Simulation summary

| Formula | System | Method | Remark | Calculated electronic band gap (counting any defect levels) [eV] |
|---|---|---|---|---|
| antipolar o-HfO2 (Pbca) with Ti substituted at 6.25% of the cation sites | clamped to the polar phase's (001) plane at -2% biaxial strain, in its own lowest orientation, one quasi-random Hf30Ti2O64 cell | HSE06 on r2SCAN+rVV10 geometries | not checked against measurements | 4.70 |